Q: What does r²SCAN give for Hg replacing Al at the Σ5 [001](210) symmetrical tilt boundary of fcc Al (uniaxial tensile strain along the GB normal at 0 K with fixed transverse dimensions, one mercury atom per 0.18 nm² of GB, bicrystal of 32 sites, 4.0 Å wide at its narrowest, 15 Å between GBs, strain measured from the undoped bicrystal's length)?
A: The distance between the Al-Al neighbours that the load stretches most (at the highest stress) is 3.09 Å, the radius of the largest void, to the nearest nucleus (at the highest stress) is 2.6 Å and the largest lateral slip between neighbouring atoms (at the highest stress) is 0.1 Å.

Q: What does r²SCAN give for PtAl<sub>2</sub> [No. 225] (CaF2-type, under uniaxial tensile stress along [100]) (remark: past the first instability in r2SCAN)?
A: The bond length d of the most stretched Al–Al pair at a tensile strain of 40% is 4.129 Å, the bond length d of the most stretched Al–Al pair at a tensile strain of 42.5% is 4.203 Å, the bond length d of the most stretched Al–Al pair at a tensile strain of 45% is 4.277 Å, the bond length d of the most stretched Al–Al pair at a tensile strain of 47.5% is 4.350 Å, the bond length d of the most stretched Al–Al pair at a tensile strain of 50% is 4.424 Å and the bond length d of the most stretched Al–Al pair at a tensile strain of 52.5% is 4.498 Å.